Calculated properties

[rev-vdW-DF2] W substituting for one Rh atom 2.2 Å beneath the stepped Rh(211) surface (remark: this method missed its lab check on pure metals): W-for-Rh substitution energy vs. solid tungsten and rhodium = -1.30 eV, E_seg (vs. equivalent site 4.5 Å deep, negative when this site is preferred) = -0.38 eV
[rev-vdW-DF2] Mo(100) with one Mo atom 1.4 Å below the surface replaced by Ti (remark: this method missed its lab check on pure metals): Ti-for-Mo substitution energy vs. solid titanium and molybdenum = -0.56 eV, E_seg (vs. equivalent site 4.6 Å deep, negative when this site is preferred) = 0.00 eV
[rev-vdW-DF2] Al(111) with one top-layer Al atom replaced by Ag (remark: this method missed its lab check on pure metals): Ag-for-Al substitution energy vs. solid silver and aluminum = -0.10 eV, E_seg (vs. equivalent site 4.7 Å deep, negative when this site is preferred) = -0.20 eV
[BEEF-vdW on rescaled rev-vdW-DF2 geometries] Al/Co-terminated (110) face of CoAl with one titanium atom substituted at a top-layer aluminum site (remark: the same calculation in rev-vdW-DF2 missed its lab check on pure metals): Ti-for-Al substitution energy vs. solid titanium and aluminum = 0.09 eV, E_seg (vs. equivalent site 4.1 Å deep, negative when this site is preferred) = 0.06 eV
[BEEF-vdW on rescaled rev-vdW-DF2 geometries] B in place of one Ti atom 0.2 Å below the TiN(100) surface, B relaxes off the site (remark: the same calculation in rev-vdW-DF2 missed its lab check on pure metals; run without spin, though it may be magnetic): substitution energy of B for Ti (B referenced to gas-phase BH₃ minus 3/2 H₂, Ti to solid Ti) = 2.69 eV
[RPBE on rescaled rev-vdW-DF2 geometries] Ag substituting for one Si atom at a depth of 2.5 Å in Si-terminated tetragonal MoSi₂(112) (remark: the same calculation in rev-vdW-DF2 missed its lab check on pure metals): Ag-for-Si substitution energy vs. solid silver and silicon = 2.92 eV, E_seg (vs. equivalent site 4.4 Å deep, negative when this site is preferred) = -0.14 eV
[rev-vdW-DF2] single Cl-for-Co substitution 3.8 Å under the terminating Si plane of CoSi₂(111) (remark: this method missed its lab check on pure metals; the thin clean slab is slightly more stable with its upper planes slid): E_sub (Cl from HCl(g) − ½ H₂(g), Co to FM bulk Co) = 3.69 eV
[BEEF-vdW on rescaled rev-vdW-DF2 geometries] W(110) with one W atom 2.2 Å below the surface replaced by P (remark: the same calculation in rev-vdW-DF2 missed its lab check on pure metals): substitution energy of P for W (P referenced to gas-phase PH₃ minus 3/2 H₂, W to solid W) = 1.37 eV, E_seg (vs. equivalent site 4.4 Å deep, negative when this site is preferred) = 0.18 eV
[rev-vdW-DF2] Cu_Si in CsCl-type RuSi(110) (Ru/Si termination, site depth 2.1 Å) (remark: this method missed its lab check on pure metals): Cu-for-Si substitution energy vs. solid copper and silicon = 1.61 eV, E_seg (vs. equivalent site 4.2 Å deep, negative when this site is preferred) = 0.21 eV
[BEEF-vdW on rescaled rev-vdW-DF2 geometries] Al/Ru-terminated (110) face of RuAl with one chlorine atom substituted at a top-layer aluminum site, Cl relaxes off the site (remark: the same calculation in rev-vdW-DF2 missed its lab check on pure metals): E_sub (Cl from HCl(g) − ½H₂(g), Al to Al(s)) = 1.50 eV, E_seg (vs. equivalent site 4.2 Å deep, negative when this site is preferred) = -3.65 eV
[rev-vdW-DF2] Sb in place of one Al atom in the top plane of the Al-terminated θ-CuAl2(001) surface (remark: this method missed its lab check on pure metals): substitution energy of Sb for Al (Sb referenced to gas-phase SbH₃ minus 3/2 H₂, Al to solid Al) = -1.76 eV, E_seg (vs. equivalent site 4.7 Å deep, negative when this site is preferred) = -1.21 eV
[RPBE on rescaled rev-vdW-DF2 geometries] Cu(110) with one Cu atom 3.7 Å below the surface replaced by Mg (remark: the same calculation in rev-vdW-DF2 missed its lab check on pure metals): Mg-for-Cu substitution energy vs. solid magnesium and copper = -0.09 eV
[rev-vdW-DF2] Ni_Co defect 0.9 Å beneath the Co/Si-terminated (100) surface of CoSi (remark: this method missed its lab check on pure metals; the clean slab may be magnetic): substitution energy (Ni taken from ferromagnetic solid Ni, Co returned to ferromagnetic solid Co) = -0.01 eV
[BEEF-vdW on rescaled rev-vdW-DF2 geometries] Br in place of one Si atom 4.1 Å below the Si-terminated NbSi2(10-12) surface (remark: the same calculation in rev-vdW-DF2 missed its lab check on pure metals): E_sub (Br from HBr(g) − ½H₂(g), Si to Si(s)) = 3.18 eV
[r2SCAN+rVV10 on rescaled rev-vdW-DF2 geometries] Ir(111) with one top-layer Ir atom replaced by F, F relaxes off the site (remark: the same calculation in rev-vdW-DF2 missed its lab check on pure metals): E_sub (F from HF(g) − ½H₂(g), Ir to Ir(s)) = 1.62 eV, E_seg (vs. equivalent site 4.4 Å deep, negative when this site is preferred) = -3.01 eV
[r2SCAN+rVV10 on rescaled rev-vdW-DF2 geometries] Ru(101̄0) with one top-layer Ru atom replaced by Al (remark: the same calculation in rev-vdW-DF2 missed its lab check on pure metals): Al-for-Ru substitution energy vs. solid aluminum and ruthenium = -1.96 eV, E_seg (vs. equivalent site 4.6 Å deep, negative when this site is preferred) = -1.29 eV
[rev-vdW-DF2] Al/Ni-terminated (110) face of NiAl with one magnesium atom substituted at a top-layer aluminum site (remark: this method missed its lab check on pure metals): Mg-for-Al substitution energy vs. solid magnesium and aluminum = 0.34 eV, E_seg (vs. equivalent site 4.2 Å deep, negative when this site is preferred) = -0.52 eV
[RPBE on rescaled rev-vdW-DF2 geometries] H in place of one Si atom 2.5 Å below the Si-terminated tetragonal WSi2(112) surface, H sits at the side of the vacancy, whose formation is included (remark: the same calculation in rev-vdW-DF2 missed its lab check on pure metals): substitution energy (H taken from gaseous ½ H2, Si returned to solid Si) = 1.77 eV, E_seg (vs. equivalent site 4.4 Å deep, negative when this site is preferred) = -0.50 eV
[RPBE on rescaled rev-vdW-DF2 geometries] Sn substituting for one Ti atom at a depth of 1.8 Å in Si-terminated C54 TiSi₂(111), axes a < b < c, Sn relaxes off the site (remark: the same calculation in rev-vdW-DF2 missed its lab check on pure metals; the clean surface is partly reconstructed; metastable, as the impurity lies lower away from the site): Sn-for-Ti substitution energy vs. α-Sn(s) and Ti(s) = 3.31 eV, E_seg (vs. equivalent site 4.7 Å deep, negative when this site is preferred) = -1.26 eV
[rev-vdW-DF2] N in place of one Rh atom 4.3 Å below the Al/Rh-terminated RhAl(110) surface, N relaxes off the site (remark: this method missed its lab check on pure metals): substitution energy of N for Rh (N referenced to gas-phase NH₃ minus 3/2 H₂, Rh to solid Rh) = 3.93 eV
[BEEF-vdW on rescaled rev-vdW-DF2 geometries] Pd(100) with one Pd atom 1.9 Å below the surface replaced by Sn (remark: the same calculation in rev-vdW-DF2 missed its lab check on pure metals): Sn-for-Pd substitution energy vs. α-Sn(s) and Pd(s) = -2.34 eV, E_seg (vs. equivalent site 3.9 Å deep, negative when this site is preferred) = -0.09 eV
[BEEF-vdW on rescaled rev-vdW-DF2 geometries] O in place of one Ir atom 0.8 Å below the Si-terminated IrSi(011) surface, axes b < a < c, O relaxes off the site (remark: the same calculation in rev-vdW-DF2 missed its lab check on pure metals): O-for-Ir substitutional energy with μ(O) = E(H₂O, gas) − E(H₂, gas) and μ(Ir) = E(solid Ir) per atom = 0.96 eV, E_seg (vs. equivalent site 3.5 Å deep, negative when this site is preferred) = -1.14 eV
[rev-vdW-DF2] O_Al defect 2.5 Å beneath the Al/Sc-terminated (111) surface of Al₃Sc, O relaxes off the site (remark: this method missed its lab check on pure metals; metastable, as the impurity lies lower away from the site): O-for-Al substitutional energy with μ(O) = E(H₂O, gas) − E(H₂, gas) and μ(Al) = E(solid Al) per atom = 0.09 eV, E_seg (vs. equivalent site 4.9 Å deep, negative when this site is preferred) = -0.15 eV
[BEEF-vdW on rescaled rev-vdW-DF2 geometries] single Ru-for-Mo substitution 0.6 Å under the terminating Si plane of Mo₃Si(110) (remark: the same calculation in rev-vdW-DF2 missed its lab check on pure metals): Ru-for-Mo substitution energy vs. solid ruthenium and molybdenum = 0.08 eV, E_seg (vs. equivalent site 4.1 Å deep, negative when this site is preferred) = -0.35 eV